Calculated properties

With r²SCAN, we obtain for an In atom (bonded to 5 O; to 6 O without the defect; 2.43 Å from the defect) at an O vacancy (charge 0; the missing O was bonded to 1 In, 1 Ga and 1 Zn; nearest metals Ga at 1.6 Å, In at 2.4 Å, Zn at 2.5 Å, Zn at 2.8 Å and In at 3.0 Å) in amorphous InGaZnO4 cooled from the melt at 270 K/ps (remark: not checked against measurements; a learned potential made the glass; it may ionize in a larger cell; with the core hole its sign may differ) an initial-state In 1s binding-energy shift (relative to its element's mean in the defect-free film) of -0.06 eV and an initial-state In 1s binding-energy shift (relative to the same atom without the defect) of 0.31 eV.